| Formula | Symmetry | System | Theory | Energy per atom referenced to the Pmm2 structure [meV per atom] |
|---|---|---|---|---|
| Ba<sub>2</sub>ZrTiO<sub>6</sub> | Pmm2 | relaxed from Pm | rigid-ion Morse (force field) | 0.00 |